r2SCAN predicts that an O atom (bonded to 2 Ga and 1 Zn; 3.26 Å from the defect) at interstitial H (charge +1; as a hydroxyl; nearest metals Zn at 2.5 Å, In at 2.6 Å, Ga at 2.6 Å, Zn at 2.6 Å and Zn at 2.8 Å) in reduced-density amorphous InGaZnO4 (ρ = 4.75 g cm⁻³) (remark: not checked against measurements; a learned potential made the glass; includes a lasting rearrangement of the glass; without the cell's charged background, about 0.2 eV higher per unit of positive charge; with the core hole its sign may differ) has an initial-state O 1s binding energy relative to the average for oxygen in the defect-free film of 0.09 eV and an initial-state contribution to the O 1s binding energy shift, referenced to the same atom with no defect present of -0.12 eV.